Simulation summary

compound & space group & system & theory & result \\
\hline
SrSnO$_{3}$ (strontium stannate) & Imma & [001], [100] shear strain component = +2.25% & LDA & energy relative to the unstrained structure 0.731 meV/atom; shear stress component 0.858 GPa \\
rhombohedral ZnIn2S4 & R3m & +0.5% biaxial strain in the (0001) plane & r²SCAN+D3(BJ) & energy relative to the unstrained structure 0.467 meV/atom; average in-plane stress (σ$_{xx}$ + σ$_{yy}$)/2 (tensile > 0) 0.657 GPa \\
Cl$_{3}$K$_{2}$Tl & Immm & (100) in-plane biaxial strain of +1% & LDA & energy relative to the unstrained structure 0.752 meV/atom; average in-plane stress (σ$_{xx}$ + σ$_{yy}$)/2 (tensile > 0) 0.407 GPa \\
zinc-blende cadmium selenide & - & under uniaxial strain of -3% in the [111] direction & r2SCAN & energy relative to the unstrained structure 4.954 meV/atom; applied uniaxial stress (σ > 0 for tension) -1.691 GPa \\
AlVO$_{4}$ (aluminum orthovanadate) & F$\bar{4}$3m & (001) in-plane biaxial strain of -1% & r²SCAN-L & energy relative to the unstrained structure 1.270 meV/atom; average in-plane stress (σ$_{xx}$ + σ$_{yy}$)/2 (tensile > 0) -0.725 GPa \\
BaIn$_{2}$Se$_{3}$Te & C2 & (100) in-plane biaxial strain of -2% & rev-vdW-DF2 & energy relative to the unstrained structure 4.149 meV/atom; average in-plane stress (σ$_{xx}$ + σ$_{yy}$)/2 (tensile > 0) -1.019 GPa \\
In$_{2}$N$_{3}$Sc & P$\bar{3}$m1 & (0001) in-plane biaxial strain of -1% & MS2 & energy relative to the unstrained structure 3.637 meV/atom; average in-plane stress (σ$_{xx}$ + σ$_{yy}$)/2 (tensile > 0) -4.205 GPa \\
rock-salt barium monoxide & - & (001) in-plane biaxial strain of -0.5% & PBEsol & energy relative to the unstrained structure 0.590 meV/atom; average in-plane stress (σ$_{xx}$ + σ$_{yy}$)/2 (tensile > 0) -0.789 GPa \\
Hg5Se4Te & R3m & +2.4% uniaxial strain along [0001] & Stillinger-Weber (force field) & energy relative to the unstrained structure 2.876 meV/atom; applied uniaxial stress (σ > 0 for tension) 1.331 GPa \\
CoNiO$_{2}$ & R$\bar{3}$m & (0001) in-plane biaxial strain of +3.6% & rigid-ion Morse (force field) & energy relative to the unstrained structure 14.55 meV/atom; average in-plane stress (σ$_{xx}$ + σ$_{yy}$)/2 (tensile > 0) 4.505 GPa \\
L21 GdInPd$_{2}$ & - & (001) in-plane biaxial strain of +2% & PET-OMat-S (machine-learned potential) & energy relative to the unstrained structure 4.025 meV/atom; average in-plane stress (σ$_{xx}$ + σ$_{yy}$)/2 (tensile > 0) 1.615 GPa \\
LiNbO2 & P63/mmc & -2% biaxial strain in the (10-10) plane & PBEsol & energy relative to the unstrained structure 8.996 meV/atom; average in-plane stress (σ$_{xx}$ + σ$_{yy}$)/2 (tensile > 0) -7.969 GPa \\